Simulation summary

## non-crystalline In–Ga–Zn oxide with [In]:[Ga]:[Zn] = 1:1:4, Ga atom (bonded to 4 O; 3.66 Å from the defect) at an O vacancy holding one H (charge +1; as H on metal; the missing O was bonded to 4 Zn; nearest metals Zn at 2.1 Å, Zn at 2.3 Å, Zn at 2.4 Å, Zn at 2.6 Å and Zn at 3.3 Å)
DFT-r2SCAN results
remark: not checked against measurements; a learned potential made the glass; includes a lasting rearrangement of the glass; without the cell's charged background, about 0.2 eV higher per unit of positive charge; with the core hole its sign may differ
initial-state Ga 1s binding-energy shift (relative to its element's mean in the defect-free film): -0.28 eV
initial-state Ga 1s binding-energy shift (relative to the same atom without the defect): 0.04 eV

## low-density a-InGaZnO$_4$ (ρ = 5.53 g/cm³), Ga atom (bonded to 4 O; 3.88 Å from the defect) at an O vacancy holding two H (charge 0; as two H on metals; the missing O was bonded to 1 In, 1 Ga and 1 Zn; nearest metals Zn at 2.6 Å, In at 2.6 Å, Ga at 2.7 Å, Zn at 2.9 Å and Zn at 3.2 Å)
DFT-r2SCAN results
remark: not checked against measurements; a learned potential made the glass; with the core hole its sign may differ
initial-state Ga 1s binding-energy shift (relative to its element's mean in the defect-free film): -0.15 eV
initial-state Ga 1s binding-energy shift (relative to the same atom without the defect): -0.29 eV

## amorphous In-Ga-Zn oxide (In:Ga:Zn = 3:1:2), Ga atom (bonded to 4 O; to 5 O without the defect; 2.28 Å from the defect) at an O vacancy holding two H (charge 0; as two H on metals; the missing O was bonded to 2 In, 1 Ga and 1 Zn; nearest metals In at 2.1 Å, In at 2.1 Å, Ga at 2.3 Å, Zn at 2.8 Å and Ga at 3.3 Å)
DFT-r2SCAN results
remark: not checked against measurements; a learned potential made the glass; includes a lasting rearrangement of the glass; with the core hole its sign may differ
initial-state Ga 1s binding-energy shift (relative to its element's mean in the defect-free film): 0.17 eV
initial-state Ga 1s binding-energy shift (relative to the same atom without the defect): 0.05 eV

## amorphous oxide of Ga and Zn in the atomic ratio 1:1, Ga atom (bonded to 4 O; 3.78 Å from the defect) at an O vacancy holding one H (charge -1; as H on metal; the missing O was bonded to 2 Ga and 2 Zn; nearest metals Ga at 1.5 Å, Ga at 1.6 Å, Zn at 1.9 Å, Zn at 2.4 Å and Zn at 2.9 Å)
DFT-r2SCAN results
remark: not checked against measurements; a learned potential made the glass; metals trap two of the electrons, and in HSE06 such forms are almost never as stable as charge +1; without the cell's charged background, about 0.2 eV higher per unit of positive charge; with the core hole its sign may differ
initial-state Ga 1s binding-energy shift (relative to its element's mean in the defect-free film): 0.38 eV
initial-state Ga 1s binding-energy shift (relative to the same atom without the defect): 0.07 eV

## a-Ga$_2$O$_3$, Ga atom (bonded to 5 O; 2.46 Å from the defect) at an O vacancy (charge +2; the missing O was bonded to 3 Ga; nearest metals Ga at 2.4 Å, Ga at 2.5 Å, Ga at 2.6 Å, Ga at 3.5 Å and Ga at 3.5 Å)
DFT-r2SCAN results
remark: not checked against measurements; a learned potential made the glass; includes a lasting rearrangement of the glass; without the cell's charged background, about 0.2 eV higher per unit of positive charge; with the core hole its sign may differ
initial-state Ga 1s binding-energy shift (relative to its element's mean in the defect-free film): 0.19 eV
initial-state Ga 1s binding-energy shift (relative to the same atom without the defect): -0.01 eV

## non-crystalline In–Ga–Zn oxide with [In]:[Ga]:[Zn] = 1:1:2, Ga atom (bonded to 4 O; 3.59 Å from the defect) at an O vacancy (charge +2; the missing O was bonded to 2 Ga and 1 Zn; nearest metals Zn at 1.9 Å, Ga at 2.2 Å, Zn at 2.5 Å, Zn at 2.6 Å and Ga at 2.9 Å)
DFT-r2SCAN results
remark: not checked against measurements; a learned potential made the glass; includes a lasting rearrangement of the glass; without the cell's charged background, about 0.2 eV higher per unit of positive charge; with the core hole its sign may differ
initial-state Ga 1s binding-energy shift (relative to its element's mean in the defect-free film): 0.08 eV
initial-state Ga 1s binding-energy shift (relative to the same atom without the defect): 0.23 eV

## amorphous Ga-Zn oxide (Ga:Zn = 2:1), Ga atom (bonded to 4 O; 2.95 Å from the defect) at an O vacancy (charge +2; the missing O was bonded to 2 Ga and 1 Zn; nearest metals Zn at 2.6 Å, Ga at 2.9 Å, Ga at 3.0 Å, Ga at 3.1 Å and Ga at 3.2 Å)
DFT-r2SCAN results
remark: not checked against measurements; a learned potential made the glass; without the cell's charged background, about 0.2 eV higher per unit of positive charge; with the core hole its sign may differ
initial-state Ga 1s binding-energy shift (relative to its element's mean in the defect-free film): 0.34 eV
initial-state Ga 1s binding-energy shift (relative to the same atom without the defect): 0.34 eV

## amorphous Ga-Zn oxide (Ga:Zn = 5:1), Ga atom (bonded to 5 O; 3.46 Å from the defect) at an O vacancy holding two H (charge 0; as two H on metals; the missing O was bonded to 2 Ga and 2 Zn; nearest metals Zn at 1.8 Å, Ga at 2.0 Å, Ga at 2.1 Å, Zn at 2.3 Å and Ga at 3.3 Å)
DFT-r2SCAN results
remark: not checked against measurements; a learned potential made the glass; with the core hole its sign may differ
initial-state Ga 1s binding-energy shift (relative to its element's mean in the defect-free film): -0.52 eV
initial-state Ga 1s binding-energy shift (relative to the same atom without the defect): -0.12 eV

## non-crystalline In–Ga–Zn oxide with [In]:[Ga]:[Zn] = 1:3:2, Ga atom (bonded to 5 O; to 4 O without the defect; 3.46 Å from the defect) at an O vacancy (charge +2; the missing O was bonded to 1 In and 2 Ga; nearest metals Ga at 2.2 Å, In at 2.6 Å, Ga at 3.0 Å, Zn at 3.4 Å and In at 3.5 Å)
DFT-r2SCAN results
remark: not checked against measurements; a learned potential made the glass; includes a lasting rearrangement of the glass; without the cell's charged background, about 0.2 eV higher per unit of positive charge; with the core hole its sign may differ
initial-state Ga 1s binding-energy shift (relative to its element's mean in the defect-free film): 0.21 eV
initial-state Ga 1s binding-energy shift (relative to the same atom without the defect): -0.10 eV

## amorphous In-Ga-Zn oxide (In:Ga:Zn = 2:1:2), Ga atom (neighbours O at 1.85, 1.89 and 1.94 Å; H at 1.54 Å; nearest metal Ga at 2.99 Å; 1.54 Å from the defect) at an O vacancy holding one H (charge +1; as H on metal; the missing O was bonded to 1 In and 2 Ga; nearest metals Ga at 2.1 Å, Ga at 2.4 Å, In at 2.7 Å, Zn at 3.2 Å and Zn at 3.2 Å)
DFT-r2SCAN results
remark: not checked against measurements; a learned potential made the glass; without the cell's charged background, about 0.2 eV higher per unit of positive charge; with the core hole its sign may differ
initial-state Ga 1s binding-energy shift (relative to its element's mean in the defect-free film): 0.32 eV
initial-state Ga 1s binding-energy shift (relative to the same atom without the defect): 0.43 eV

## non-crystalline In–Ga–Zn oxide with [In]:[Ga]:[Zn] = 4:1:1, Ga atom (bonded to 4 O; 3.44 Å from the defect) at an O vacancy holding two H (charge 0; as two H on metals; the missing O was bonded to 3 In and 1 Ga; nearest metals In at 2.2 Å, In at 2.2 Å, In at 2.2 Å, Ga at 2.3 Å and In at 3.1 Å)
DFT-r2SCAN results
remark: not checked against measurements; a learned potential made the glass; with the core hole its sign may differ
initial-state Ga 1s binding-energy shift (relative to its element's mean in the defect-free film): -0.02 eV
initial-state Ga 1s binding-energy shift (relative to the same atom without the defect): 0.09 eV

## non-crystalline In–Ga–Zn oxide with [In]:[Ga]:[Zn] = 5:1:3, Ga atom (bonded to 4 O; 3.13 Å from the defect) at an O vacancy (charge +2; the missing O was bonded to 2 In and 2 Zn; nearest metals Zn at 2.3 Å, In at 2.6 Å, Zn at 2.8 Å, In at 2.8 Å and Ga at 3.1 Å)
DFT-r2SCAN results
remark: not checked against measurements; a learned potential made the glass; includes a lasting rearrangement of the glass; without the cell's charged background, about 0.2 eV higher per unit of positive charge; with the core hole its sign may differ
initial-state Ga 1s binding-energy shift (relative to its element's mean in the defect-free film): -0.33 eV
initial-state Ga 1s binding-energy shift (relative to the same atom without the defect): -0.18 eV

## non-crystalline In–Ga–Zn oxide with [In]:[Ga]:[Zn] = 3:2:1, Ga atom (bonded to 4 O; 3.31 Å from the defect) at an O vacancy (charge 0; the missing O was bonded to 2 In and 1 Ga; nearest metals In at 1.8 Å, In at 2.3 Å, Ga at 2.6 Å, Ga at 3.0 Å and Ga at 3.3 Å)
DFT-r2SCAN results
remark: not checked against measurements; a learned potential made the glass; it may ionize in a larger cell; with the core hole its sign may differ
initial-state Ga 1s binding-energy shift (relative to its element's mean in the defect-free film): 0.29 eV
initial-state Ga 1s binding-energy shift (relative to the same atom without the defect): 0.02 eV

## amorphous In-Ga oxide (In:Ga = 1:2), Ga atom (bonded to 4 O; 2.71 Å from the defect) at interstitial H (charge +1; as a hydroxyl; nearest metals Ga at 2.4 Å, Ga at 2.4 Å, Ga at 2.7 Å, Ga at 2.8 Å and Ga at 3.0 Å)
DFT-r2SCAN results
remark: not checked against measurements; a learned potential made the glass; includes a lasting rearrangement of the glass; without the cell's charged background, about 0.2 eV higher per unit of positive charge; with the core hole its sign may differ
initial-state Ga 1s binding-energy shift (relative to its element's mean in the defect-free film): 0.28 eV
initial-state Ga 1s binding-energy shift (relative to the same atom without the defect): 0.02 eV

## non-crystalline In–Ga–Zn oxide with [In]:[Ga]:[Zn] = 2:2:1, Ga atom (bonded to 5 O; 2.84 Å from the defect) at interstitial H (charge +1; as a hydroxyl; nearest metals Ga at 2.4 Å, In at 2.5 Å, Ga at 2.7 Å, Ga at 2.8 Å and In at 3.2 Å)
DFT-r2SCAN results
remark: not checked against measurements; a learned potential made the glass; without the cell's charged background, about 0.2 eV higher per unit of positive charge; with the core hole its sign may differ
initial-state Ga 1s binding-energy shift (relative to its element's mean in the defect-free film): -0.07 eV
initial-state Ga 1s binding-energy shift (relative to the same atom without the defect): -0.08 eV

## non-crystalline In–Ga–Zn oxide with [In]:[Ga]:[Zn] = 2:3:1, Ga atom (neighbours O at 1.84, 1.86, 1.89 and 1.95 Å; nearest metal Zn at 2.83 Å), no defects, quench #2
DFT-r2SCAN results
remark: not checked against measurements; a learned potential made the glass
initial-state Ga 1s binding-energy shift (relative to its element's mean in the defect-free film): 0.46 eV

## amorphous In-Ga-Zn oxide (In:Ga:Zn = 1:3:6), Ga atom (bonded to 5 O; 2.33 Å from the defect) at interstitial H (charge +1; as a hydroxyl; nearest metals Ga at 2.3 Å, Zn at 2.5 Å, In at 2.6 Å, In at 2.9 Å and Ga at 2.9 Å)
DFT-r2SCAN results
remark: not checked against measurements; a learned potential made the glass; without the cell's charged background, about 0.2 eV higher per unit of positive charge; with the core hole its sign may differ
initial-state Ga 1s binding-energy shift (relative to its element's mean in the defect-free film): -0.06 eV
initial-state Ga 1s binding-energy shift (relative to the same atom without the defect): 0.20 eV

## non-crystalline In–Ga–Zn oxide with [In]:[Ga]:[Zn] = 1:4:1, Ga atom (bonded to 4 O; 3.40 Å from the defect) at an O vacancy (charge 0; the missing O was bonded to 1 In and 2 Ga; nearest metals In at 1.1 Å, Ga at 1.5 Å, Ga at 3.2 Å, Ga at 3.3 Å and Ga at 3.4 Å)
DFT-r2SCAN results
remark: not checked against measurements; a learned potential made the glass; includes a lasting rearrangement of the glass; with the core hole its sign may differ
initial-state Ga 1s binding-energy shift (relative to its element's mean in the defect-free film): -0.15 eV
initial-state Ga 1s binding-energy shift (relative to the same atom without the defect): -0.17 eV

## amorphous oxide of In and Ga in the atomic ratio 1:1, Ga atom (neighbours O at 1.80, 1.86 and 1.89 Å; H at 1.63 Å; nearest metal Ga at 2.83 Å; 1.63 Å from the defect) at an O vacancy holding two H (charge 0; as two H on metals; the missing O was bonded to 1 In and 2 Ga; nearest metals Ga at 1.9 Å, Ga at 2.0 Å, In at 2.2 Å, In at 3.2 Å and Ga at 3.2 Å)
DFT-r2SCAN results
remark: not checked against measurements; a learned potential made the glass; with the core hole its sign may differ
initial-state Ga 1s binding-energy shift (relative to its element's mean in the defect-free film): 0.11 eV
initial-state Ga 1s binding-energy shift (relative to the same atom without the defect): 0.08 eV

## non-crystalline In–Ga–Zn oxide with [In]:[Ga]:[Zn] = 1:2:1, Ga atom (bonded to 5 O; to 4 O without the defect; 3.29 Å from the defect) at interstitial H (charge -1; as a hydroxyl; nearest metals In at 2.6 Å, Ga at 2.6 Å, In at 2.6 Å, Ga at 2.9 Å and Ga at 3.3 Å)
DFT-r2SCAN results
remark: not checked against measurements; a learned potential made the glass; metals trap two of the electrons, and in HSE06 such forms are almost never as stable as charge +1; includes a lasting rearrangement of the glass; without the cell's charged background, about 0.2 eV higher per unit of positive charge; with the core hole its sign may differ
initial-state Ga 1s binding-energy shift (relative to its element's mean in the defect-free film): 0.10 eV
initial-state Ga 1s binding-energy shift (relative to the same atom without the defect): -0.19 eV

## amorphous oxide of Ga and Zn in the atomic ratio 1:2, Ga atom (bonded to 4 O; 3.86 Å from the defect) at interstitial H (charge +1; as a hydroxyl; nearest metals Ga at 2.4 Å, Zn at 2.5 Å, Zn at 2.5 Å, Zn at 2.6 Å and Zn at 2.8 Å)
DFT-r2SCAN results
remark: not checked against measurements; a learned potential made the glass; includes a lasting rearrangement of the glass; without the cell's charged background, about 0.2 eV higher per unit of positive charge; with the core hole its sign may differ
initial-state Ga 1s binding-energy shift (relative to its element's mean in the defect-free film): 0.41 eV
initial-state Ga 1s binding-energy shift (relative to the same atom without the defect): 0.07 eV

## amorphous Ga-Zn oxide (Ga:Zn = 1:5), Ga atom (bonded to 4 O; 3.52 Å from the defect) at an O vacancy holding two H (charge 0; as two H on metals; the missing O was bonded to 4 Zn; nearest metals Zn at 1.7 Å, Zn at 1.8 Å, Zn at 2.8 Å, Zn at 2.9 Å and Zn at 3.7 Å)
DFT-r2SCAN results
remark: not checked against measurements; a learned potential made the glass; with the core hole its sign may differ
initial-state Ga 1s binding-energy shift (relative to its element's mean in the defect-free film): -0.40 eV
initial-state Ga 1s binding-energy shift (relative to the same atom without the defect): 0.03 eV

## non-crystalline In–Ga–Zn oxide with [In]:[Ga]:[Zn] = 2:1:3, Ga atom (bonded to 5 O; 2.75 Å from the defect) at interstitial H (charge +1; as a hydroxyl; nearest metals Zn at 2.3 Å, In at 2.3 Å, Zn at 2.4 Å, Ga at 2.7 Å and Zn at 3.0 Å)
DFT-r2SCAN results
remark: not checked against measurements; a learned potential made the glass; without the cell's charged background, about 0.2 eV higher per unit of positive charge; with the core hole its sign may differ
initial-state Ga 1s binding-energy shift (relative to its element's mean in the defect-free film): 0.28 eV
initial-state Ga 1s binding-energy shift (relative to the same atom without the defect): 0.37 eV

## non-crystalline In–Ga–Zn oxide with [In]:[Ga]:[Zn] = 2:1:1, Ga atom (bonded to 5 O; 3.88 Å from the defect) at an O vacancy holding one H (charge -1; as H on metal; the missing O was bonded to 1 In, 1 Ga and 2 Zn; nearest metals In at 1.8 Å, Zn at 2.0 Å, Zn at 2.3 Å, Ga at 2.7 Å and Ga at 3.5 Å)
DFT-r2SCAN results
remark: not checked against measurements; a learned potential made the glass; it may ionize in a larger cell; metals trap two of the electrons, and in HSE06 such forms are almost never as stable as charge +1; without the cell's charged background, about 0.2 eV higher per unit of positive charge; with the core hole its sign may differ
initial-state Ga 1s binding-energy shift (relative to its element's mean in the defect-free film): -0.03 eV
initial-state Ga 1s binding-energy shift (relative to the same atom without the defect): 0.06 eV

## non-crystalline In–Ga–Zn oxide with [In]:[Ga]:[Zn] = 4:2:3, Ga atom (bonded to 4 O; 3.15 Å from the defect) at an O vacancy holding two H (charge +2; as one H on metal and a hydroxyl; the missing O was bonded to 3 In; nearest metals In at 2.1 Å, In at 2.5 Å, Zn at 2.8 Å, In at 2.9 Å and Zn at 3.4 Å)
DFT-r2SCAN results
remark: not checked against measurements; a learned potential made the glass; without the cell's charged background, about 0.2 eV higher per unit of positive charge; with the core hole its sign may differ
initial-state Ga 1s binding-energy shift (relative to its element's mean in the defect-free film): 0.13 eV
initial-state Ga 1s binding-energy shift (relative to the same atom without the defect): 0.01 eV